Computed values

## BaMgPt₂In [I4̄m2, No. 119], using the BaMgPt₂Al cell parameters
PBEsol results
ρλ along the c-axis: 16.59 10⁻¹⁶ Ω m²

## ZrGaAl [P4/nmm, No. 129]
r2SCAN results
ρλ along the c-axis: 16.03 10⁻¹⁶ Ω m²

## body-centered cubic V, -0.75% strain applied along the [111] axis
AM05 results
ρλ along the c-axis: 3.400 10⁻¹⁶ Ω m²
energy relative to the unstrained structure: 0.204 meV per atom
uniaxial normal stress (compression negative): -0.630 GPa

## ZrNiCuSi₂ [I4̄m2, No. 119]
r2SCAN results
ρλ along the c-axis: 17.84 10⁻¹⁶ Ω m²

## InGa2Al [R-3m]
PBEsol results
ρλ along the c-axis: 6.041 10⁻¹⁶ Ω m²

## W₂CuCS₂ [P3m1, No. 156]
PBEsol results
ρλ along the c-axis: 51.70 10⁻¹⁶ Ω m²

## BaAgCuAs₂ [I4̄m2, No. 119], using the BaMgCuAs₂ cell parameters
r2SCAN results
ρλ along the c-axis: 21.14 10⁻¹⁶ Ω m²

## ZrTaB₄ [P6/mmm, No. 191], (1,1) superlattice
r2SCAN results
ρλ along the c-axis: 9.877 10⁻¹⁶ Ω m²

## Sr₃InO [Pm3̄m, No. 221], -2% (001) biaxial strain
PBEsol results
ρλ along the c-axis: 30.35 10⁻¹⁶ Ω m²
average of the two in-plane principal stresses (tension taken as positive): -1.126 GPa

## Ti₂RhPtGa₂ [P6̄m2, No. 187]
r2SCAN results
ρλ along the c-axis: 5.302 10⁻¹⁶ Ω m²

## Pt₂Zn₂Ge [P3̄m1, No. 164]
PBEsol results
ρλ along the c-axis: 15.08 10⁻¹⁶ Ω m²

## Zr2TiGa [P4/mmm], on the lattice of Zr2TiSn
PBEsol results
ρλ along the c-axis: 17.17 10⁻¹⁶ Ω m²